Computed values

trigonal Li2TiTeO6 (space group No. 163) was studied in r2SCAN, where its weighted surface energy of the Wulff shape equals 0.29 J m-2, its percentage of total facet area from the dominant form in the equilibrium morphology equals 78 %, its Wulff shape flatness equals 7.94, its equilibrium crystal shape (ECS) elongation equals 1 and its formation energy at a particle size of 5 nm equals -2.096 eV atom⁻¹.
Within r2SCAN, TmBO3 (space group Cmcm) is found to have a weighted surface energy of the Wulff shape of 1.04 J m-2, a percentage of total facet area from the dominant form in the equilibrium morphology of 48 %, a Wulff shape flatness of 1.02, an equilibrium crystal shape (ECS) elongation of 1.99, a sphericity of the equilibrium crystal shape of 0.86 and a formation energy at a particle size of 5 nm of -3.337 eV atom⁻¹.